| formula | system | theory | remark | lower limit of log10 of the uptake rate on Cu(111) over that on H-terminated SiC (150 °C) | lower limit of log10 of the uptake rate on Cu(111) over that on H-terminated SiC (250 °C) | lower limit of log10 of the uptake rate on Cu(111) over that on H-terminated SiC (350 °C) | upper limit of log10 of the uptake rate on Cu(111) over that on H-terminated SiC (150 °C) | upper limit of log10 of the uptake rate on Cu(111) over that on H-terminated SiC (250 °C) | upper limit of log10 of the uptake rate on Cu(111) over that on H-terminated SiC (350 °C) |
|---|---|---|---|---|---|---|---|---|---|
| bare Cu(111) versus 4H-SiC(0001), with one H on each top Si atom | initial uptake of HfCl4 with no inhibitor, under 10 Pa of precursor | transition-state theory on optB88-vdW//r²SCAN+rVV10 (no better than guessing on published processes) | r2SCAN+rVV10 missed its lab check on sticking probabilities; first steps on ideal surfaces, not a film's selectivity; the limits are for a further step that takes 1 s or no time; this approach missed its lab check on selectivity | 11.3 | 6.9 | 3.9 | 33.3 | 27.8 | 24.0 |